DFT results

We ran r²SCAN on scandium bismuth aluminum oxide (ScBiAl2O6) (R3, #146) and found that its conduction-band effective mass is 0.61 m_e.
In experiments on FeSi (phase not stated), the Debye temperature is 680 K (from elastic constants, calculated from measured elastic constants). When CsCl-type FeSi is calculated with LDA, the Poisson's ratio (Voigt–Reuss–Hill average) is 0.294, the polycrystalline longitudinal sound velocity is 7.994 km s⁻¹, the transverse sound velocity v_t of the polycrystalline aggregate is 4.316 km s⁻¹ and the elastic Debye temperature θ_D is 667.1 K.
When Zr4FeNi intermetallic (P4/mmm, #123) is calculated with r2SCAN+SOC, the electronic DOS in a window of about ±0.2 eV centered on the Fermi energy is 1.015 states/eV per atom, the largest atomic spin magnetic moment is 1.788 μB and the magnitude of the largest atomic orbital magnetic moment is 0.029 μB.
We ran PET-OMAD-S (machine-learned potential) on Ga4BSb5 (Imm2, #44) and found that its atomic volume is 26.0 Å^3/atom.
When SrOCl (C2/m) is calculated with r2SCAN+rVV10, the calculated band gap E_g is 3.33 eV.
We ran r²SCAN on titanium platinum silicide (TiPtSi) (F-43m, #216) and found that its lowest Γ-point phonon frequency excluding acoustic modes (imaginary reported as negative) is 256.7 cm^-1, its directionally averaged lattice thermal conductivity κ_L at 300 K is 29.51 W m-1 K-1 and its orientation-averaged phonon thermal conductivity at 300 K for isotopically pure material is 30.94 W m-1 K-1.
We ran HSE06 on Hf2Mn3Fe intermetallic (R-3m, #166) and found that its calculated band gap E_g is 0.00 eV.
We ran rSCAN on ZrAuAg2 intermetallic (I4/mmm, #139) and found that its electronic DOS in a window of about ±0.2 eV centered on the Fermi energy is 0.581 states/eV per atom and its mean Fermi speed is 4.314 10⁵ m/s.
When Sn3Si7 (I-4m2) (-1% biaxial strain in the (001) plane) is calculated with r2SCAN+rVV10, the electronic DOS in a window of about ±0.2 eV centered on the Fermi energy is 0.118 states/eV per atom, the elastic strain energy is 2.110 meV/atom and the average in-plane stress (tensile positive) is -1.390 GPa.
We ran PBEsol on isoferroplatinum (FePt3) (-0.8% isotropic strain within the (001) plane) (remark: not the ground state) and found that its lowest Γ-point phonon frequency excluding acoustic modes (imaginary reported as negative) is 106.2 cm^-1.
We ran HSE06 on Ta2TiSiC4 (P3m1, #156) and found that its single-crystal elastic constant C33 is 361.5 GPa, its single-crystal elastic constant C44 is 62.58 GPa, its Poisson's ratio (Voigt–Reuss–Hill average) is 0.319, its polycrystalline longitudinal sound velocity is 6.374 km s⁻¹, its transverse sound velocity v_t of the polycrystalline aggregate is 3.284 km s⁻¹ and its elastic Debye temperature θ_D is 467.6 K.
When magnesium scandium nitride (MgSc3N) (Pm-3m, #221) is calculated with OFR2, the electronic DOS in a window of about ±0.2 eV centered on the Fermi energy is 0.984 states/eV per atom.
We ran AM05 on TaIrNiAl intermetallic (R3m, #160) (remark: doubtful: it includes the strain energy of another functional's geometry) and found that its ΔH_f is -0.57 eV atom⁻¹.
We ran PBEsol on Al5P2As2Sb (R3m) (remark: without LO-TO splitting) and found that its highest Γ-point phonon frequency is 444 cm^-1.
When Ga2AlPSb2 (P3m1, #156) (+2% (10-10) biaxial strain, out-of-plane dimension fixed) is calculated with vdW-DF3-opt2, the electronic DOS in a window of about ±0.2 eV centered on the Fermi energy is 0.051 states/eV per atom.
We ran HSE06 on CuGa3As2Te2 (P-4m2, #115) (remark: without LO-TO splitting) and found that its highest Γ-point phonon frequency is 262 cm^-1.
We ran LDA (VWN) on TiRh3 (Pm-3m) (+3% uniaxial strain along [111]) and found that its electronic DOS in a window of about ±0.2 eV centered on the Fermi energy is 0.971 states/eV per atom and its mean Fermi speed is 3.900 10⁵ m/s.
When Ti2PtNiAl2 intermetallic (P-6m2, #187) is calculated with LDA, the electronic DOS in a window of about ±0.2 eV centered on the Fermi energy is 0.802 states/eV per atom.
We ran SG4 on Mg2ScNi3 (P4/mmm) (remark: without LO-TO splitting) and found that its highest Γ-point phonon frequency is 328 cm^-1.
When MgSc3FeCo intermetallic (I4/mmm, #139) is calculated with HSE06 (remark: doubtful: the cells may be in different spin or electronic states, so their differences needn't come from the stated change), the atomic volume is 17.8 Å^3/atom.
When sodium indium selenide (NaInSe2) (P-3m1, #164) is calculated with HSE06, the calculated smallest valence-to-conduction band gap at the same k-point is 2.073 eV.
We ran AM05 on gold cobalt nickel oxide (Au3Co2NiO6) (C2/m, #12) (remark: not the ground state) and found that its net spin moment is 0.08 Bohr magnetons per atom.
When CoPt2Pd2 intermetallic (I4mm, #107) (with the lattice vectors of CoPt2Ni2) is calculated with HSE06, the calculated band gap E_g is 0.00 eV.
We ran TASK on HfTeH2 (I4mm, #107) and found that its conduction-band effective mass is 0.45 m_e.
We ran AM05 on YAu2In2 (I4/mmm) (remark: doubtful: it includes the strain energy of another functional's geometry) and found that its ΔH_f is -0.46 eV atom⁻¹.
When Al3N2P (P3m1) is calculated with revTPSS, the electronic DOS in a window of about ±0.4 eV centered on the Fermi energy is 0.061 states/eV per atom.
We ran TASK on Ca3PI3 (Pmm2, #25) and found that its conduction-band effective mass is 0.78 m_e.
When Mo6CuAg (Pm-3) is calculated with r²SCAN, the ΔH_f is 0.30 eV atom⁻¹.
When Ca3ZnAl3Ga2 (P-62m) is calculated with HSE06, the electronic DOS in a window of about ±0.2 eV centered on the Fermi energy is 0.314 states/eV per atom.
When platinum gallium silicide (PtGaSi) (P4/nmm, #129) is calculated with SevenNet-0 (machine-learned potential) (remark: doubtful: it relaxed to a cell whose proportions differ from the given one's by over 8%), the atomic volume is 17.0 Å^3/atom.
When lutetium iron antimonide (Lu3FeSb) (Pm-3m, #221) is calculated with HSE06, the ΔH_f is 0.07 eV atom⁻¹.
When TiNb2Sn intermetallic (Ama2, #40) is calculated with SevenNet-0 (machine-learned potential), the bulk elastic modulus is 152 GPa.